DFT results

r²SCAN molecular dynamics run on cubic AlSb (No. 216), Al primary knock-on atom (PKA), 9.95 eV transferred to an atom coordinated to 4 Sb, single event, 144 atoms per cell, 0 K, initial momentum along [-1 1 0.2], 43° off the direction to a bonded atom, Al lying 4.3 Å downrange at a lateral offset of 0.6 Å finished: E_kin of the PKA at 36.41 fs = 5.46 eV, E_kin of the PKA at 54.12 fs = 3.43 eV, E_kin of the PKA at 82.91 fs = 1.84 eV, E_kin of the PKA at 122.26 fs = 1.01 eV, E_kin of the PKA at 179.82 fs = 0.28 eV, E_kin of the PKA at 272.34 fs = 0.08 eV
r²SCAN molecular dynamics run on ordered In0.5Ga0.5As, Ga primary knock-on atom (PKA), ZB with CuAu ordering, 4 As nearest neighbours, 144-atom cell, 0 K, PKA direction ~3° off [001], 55° off the nearest-neighbour bond, straight-line miss distance 1.9 Å at the As atom 4.6 Å ahead, single run at 14.3 eV finished: E_kin of the PKA at 6.6 fs = 13.65 eV, E_kin of the PKA at 8.43 fs = 13.29 eV, E_kin of the PKA at 12.17 fs = 12.42 eV, E_kin of the PKA at 18.04 fs = 11.08 eV, E_kin of the PKA at 26.37 fs = 9.83 eV, E_kin of the PKA at 39.6 fs = 8.95 eV